| Crystal | Symmetry | System | Theory | Calculated E_g (direct) [eV] |
|---|---|---|---|---|
| Al7NAs6 | R3 | - | GGA-PBEsol | 1.385 |
| AsCdISr | No. 166 | - | HISS | 1.749 |
| sodium indium bismuth iodide Na2InBiI6 | No. 146 | - | WC | 1.728 |
| AsHg2I2 | No. 2 | P = 4 GPa | rVV10 | 1.251 |